Simulation summary

an isolated slab with 5 metal-atom layers built from bulk ferroelectric Pca21 Hf₀.₅Zr₀.₅O₂ in the (111) orientation (polar axis along c, alternating Hf and Zr planes, 1 NH₂⁻ adsorbed on the positive surface and 1 H⁺ on the negative surface per 45 Å² cell) was studied in r2SCAN+rVV10 (remark: not checked against measurements), where its average M–(μ_2-OH) bond length at the P− surface equals 2.20 Å and its mean Bader charge on OH bonded to 2 cations at the negative polar face equals -0.71 e.

Ta_4/α-cristobalite SiO₂(101) with 4.9 single Si–OH groups per nm² (adsorption only, no surface reaction) was studied in r2SCAN+rVV10 (remark: this method missed its lab check; may include a change of the surface itself; rests on an intact structure that is metastable against reacting with the surface), where its energy of the heaped or upright form less the flat-lying form equals -0.52 eV.

SiH₂F₂* dissociation to SiHF₂* + H* over the hexagonal MoSi₂(101̄1) surface with Si termination was studied in harmonic transition-state theory on optB88-vdW//rev-vdW-DF2 (remark: the same calculation in rev-vdW-DF2 missed its lab check on barriers; the surface itself rearranges; a pose with a barely broken bond is lower; the saddle is mainly another motion than the bond's breaking), where its log10(k_rev/s⁻¹) at 300 °C, per site at unit coverages equals 5.3.

The reaction O-[C3H9Si]* + Ru(EtCp)2 → O-Ru(EtCp)* + [C3H9Si]EtCp (Ru(EtCp)2 = bis(ethylcyclopentadienyl)ruthenium) at a full inhibitor layer of (dimethylamino)trimethylsilane (bound by SiMe3(NMe2) + H* → SiC3H9* + C2H7N; 2.7 per nm²) on a-Al₂O₃ slab with 7.2 surface OH per nm² (lateral cell area 1.11 nm², under 10 Pa of gas) was studied in transition-state theory on HSE06-D3(BJ)//r2SCAN+rVV10 (remark: not checked against measurements; a higher saddle may lie on the way; from a constrained structure, not a true saddle; one patch of a glass that a learned potential made; the slab has a lower form; with estimated vibrations), where its common logarithm of the net per-site reaction rate in s⁻¹ at 150 °C, competition from other reactions ignored equals -46.9, its common logarithm of the net per-site reaction rate in s⁻¹ at 250 °C, competition from other reactions ignored equals -38.4 and its common logarithm of the net per-site reaction rate in s⁻¹ at 350 °C, competition from other reactions ignored equals -32.6.

Within scalar-relativistic ωB97M-V, an isolated pair of neutral Mg and Br atoms (lowest electronic state found, relative to the separate atoms) (remark: not checked against measurements; the basis may hold a barely bound electron too tightly) is found to have a potential energy of interaction with the atoms 0.6 Å apart of 507.8 eV.

Within HSE06 on r2SCAN+rVV10 geometries, the 180° domain wall on (010) in polar orthorhombic (Pca21) Hf0.5Zr0.5O2 (with the tetragonal pattern kept and the polar layers shifted by half a cell, cations ordered in planes that alternate along c, at -3% biaxial strain across the polar axis) (remark: not checked against measurements) is found to have a theoretical band gap (of a single domain, on the supercell's k-mesh) of 5.62 eV, a theoretical band gap (with the walls, on the supercell's k-mesh) of 5.52 eV, a valence-band edge shift with respect to the single domain of 0.10 eV and a CBM relative to the single-domain CBM of 0.00 eV.

Within ωB97M-V/SMD//B3LYP-D4 with no outer waters, [Bi(C₂H₈NO)(OH)(H₂O)₅]3+ in water (distorted pentagonal bipyramidal, singlet, ligand bound by 1 alcohol OH, protonated at amine N and coordinated alcohol O; ligand, in any protonation state: ethanolamine) is found to have an orbital energy of the HOMO of -11.036 eV, an orbital energy of the possibly diffuse LUMO of 0.438 eV, an implicit-solvent free energy of solvation of -1723.1 kJ/mol and a dipole moment μ about the centre of mass of 8.88 D.

Intact adsorbed C2H4 on bare Ir(111) (coverage 0.98 per nm²) was studied in r2SCAN on r2SCAN+rVV10 geometries, where its work function of the adsorbate-covered surface equals 5.15 eV.